Calculated properties

crystal, symmetry, theory, nearest neighbours (Ti–O) [Å], nearest neighbours (V–O) [Å], nearest neighbours (Na–O) [Å]
Na3TiV3O8, "C2/m, #12", r2SCAN+U, 1.96, 2.01, 2.36